Compound, Case, Theory, Remark, Magnitude of the difference between its faces' vacuum levels [eV]
vacuum-separated ZrO2 (100) slab containing 6 cation planes and constructed from the cubic structure (space group Fm-3m), H2O coverage of 2 per 26 Å² on each side, LDA on r2SCAN+rVV10 geometries, "not checked against measurements; the film left that phase as it relaxed, and what it became depends on the search; sensitive to the arrangement of H", 0.04